Relaxed structures from a DFT study of the reaction Rh(CH2CHCH2)(CO)2* → Rh(CH2CHCH2)(CO)* + CO* on Rh(111) precovered with 6.0 NH per nm²

They can include metastable forms and reference structures, such as a clean host or a free molecule. Learned potentials proposed many of the starting structures, and made any amorphous part.

A slab (H6N6Rh64), relaxed in rev-vdW-DF2 with the first 32 atoms held:
76
Lattice="10.7803 0 0 -5.3901 9.336 0 0 0 25" pbc="T T F"
Rh 0 1.556 6
Rh 2.695 1.556 6
Rh 5.39 1.556 6
Rh 8.085 1.556 6
Rh -1.347 3.89 6
Rh 1.347 3.89 6
Rh 4.043 3.89 6
Rh 6.738 3.89 6
Rh -2.695 6.224 6
Rh 0 6.224 6
Rh 2.695 6.224 6
Rh 5.39 6.224 6
Rh -4.043 8.558 6
Rh -1.348 8.558 6
Rh 1.348 8.558 6
Rh 4.043 8.558 6
Rh 1.347 0.778 8.2
Rh 4.043 0.778 8.2
Rh 6.738 0.778 8.2
Rh 9.433 0.778 8.2
Rh 0 3.112 8.2
Rh 2.695 3.112 8.2
Rh 5.39 3.112 8.2
Rh 8.085 3.112 8.2
Rh -1.347 5.446 8.2
Rh 1.347 5.446 8.2
Rh 4.043 5.446 8.2
Rh 6.738 5.446 8.2
Rh -2.695 7.78 8.2
Rh 0 7.78 8.2
Rh 2.695 7.78 8.2
Rh 5.39 7.78 8.2
Rh 2.696 4.665 10.334
Rh -1.347 7.012 10.343
Rh 2.689 0.002 10.407
Rh 5.385 0.014 10.382
Rh 10.776 0.001 10.369
Rh 1.353 2.341 10.369
Rh 4.043 2.333 10.354
Rh 6.747 2.324 10.371
Rh 9.44 2.318 10.378
Rh 0.01 4.676 10.368
Rh 5.373 4.655 10.41
Rh 8.084 4.667 10.358
Rh 1.352 7.012 10.389
Rh 4.043 7.002 10.377
Rh 6.732 7.01 10.368
Rh 2.693 9.332 10.375
Rh -1.336 3.89 12.538
Rh 6.787 3.912 12.531
Rh -2.699 6.179 12.539
Rh 2.696 6.203 12.544
Rh 0.021 1.627 12.611
Rh 5.404 1.611 12.556
Rh 8.107 1.603 12.594
Rh 1.297 3.944 12.619
Rh -0.054 6.212 12.604
Rh 5.431 6.199 12.58
Rh -1.343 8.501 12.587
Rh 2.728 1.536 12.693
Rh 3.994 8.546 12.715
Rh 1.326 8.569 12.739
Rh 4.062 3.929 12.767
Rh -4.039 8.544 12.754
N 8.066 0.132 13.896
N 1.312 0.857 13.878
N 4.143 2.28 13.881
N 2.595 4.765 13.855
N -0.076 7.714 13.884
N 5.357 7.656 13.882
H 8.077 0.186 14.921
H 1.269 0.873 14.905
H 4.176 2.247 14.908
H 2.528 4.798 14.88
H 5.353 7.618 14.908
H -0.143 7.671 14.908
